orthorhombic Lu2FeB6 [Pbam] by DFT (r2SCAN) → electric field gradient (EFG) V_zz at iron nuclei 4.65 ×10²¹ V/m², Fe-site field-gradient asymmetry parameter 0.84